Computed values

LiOH (#160); PBE+D3(BJ); calculated minimum vertical band gap: 4.959 eV
Sn2CSi5 (#35), -1.5% uniaxial strain along [010]; PET-OMat-S (machine-learned potential); volume: 20.6 A^3/atom
Pb2GeSiO8 (P-4m2); PET-OMat-S (machine-learned potential) (remark: without LO-TO splitting); highest phonon wavenumber at q = 0 (without LO–TO splitting): 983 cm-1
Bi4PO4I (C2/m), +1% biaxial strain in the (010) plane; DFT-PBEsol; volume: 19.5 A^3/atom
Ga3InS4 (#156); RPBE+D3 (remark: doubtful: it includes the strain energy of another functional's geometry); heat of formation: -0.68 eV per atom
rocksalt PbS, +3.6% uniaxial strain along [111], other dimensions held; PET-MAD-S 1.6 (machine-learned potential); E_strain: 8.283 meV per atom; uniaxial stress (+ tensile, − compressive): 2.718 GPa
TiZrSi2 (#47); DFT (LDA); unit-cell parameter a: 3.720 angstrom; cell length b: 3.840 angstrom; unit-cell edge length c: 4.324 angstrom; mass density: 5.250 g/cm3; nearest-neighbor distance averaged over all atoms: 2.673 angstrom
TiTaC2 (R-3m), +1% biaxial strain in the (0001) plane; DFT-PBEsol; volume: 10.6 A^3/atom